Calculated properties

With r2SCAN+rVV10, we obtain for Al3PS3 (Pmn2_1) an average volume per atom of 21.4 Å³ per atom.
With DFT-r2SCAN, we obtain for Li2BeB2O5 (C222_1) a heat of formation of -2.60 eV/atom.
With DFT-r2SCAN, we obtain for Y4Pt7Ga6 (Im-3m) an average volume per atom of 17.9 Å³ per atom.
Calculations on TlCaF3 (R3m) with DFT-HSE06 yield a net magnetic moment μ of 0.00 Bohr magnetons per atom.
With DFT-r2SCAN, we obtain for Ti2CN (I4_1/amd) (without spin polarization) a heat of formation of -1.51 eV/atom.
Calculations on NaB3O5 (C2) with DFT-HSE06 yield a heat of formation of -2.42 eV/atom. Experimentally, Na2B6O10 (phase not stated) has a formation enthalpy of -1101.4 kcal/mol (298 K).
With r2SCAN+U+rVV10, we obtain for Mn2O2(SeO4) (C2) a largest local moment of 3.28 μB, a saturation magnetization of 0.00 T and a min(E_non-FM) − EFM of -51 meV per magnetic atom.
Calculations on Zn2Ru5Se10S2 (Pmn2_1) with DFT-r2SCAN yield a theoretical density of 7.02 g cm⁻³, an energy relative to the most stable decomposition products of 33 meV atom⁻¹, an energy of cohesion of 4.04 eV/atom and a density of states at the Fermi level of 0.00 per eV per atom.
Calculations on Ba2IrO5 (P4/mmm) with r2SCAN+rVV10 yield a net magnetic moment μ of 0.00 Bohr magnetons per atom.
With DFT-PBE, we obtain for LiLaAl3 (I-4m2) a heat of formation of -0.35 eV/atom.
Calculations on Li4Pd5O12 (C2/c) with PBE0 yield a heat of formation of -0.90 eV/atom.
With DFT-r2SCAN, we obtain for W5B4 (P-4m2) an average volume per atom of 11.0 Å³ per atom.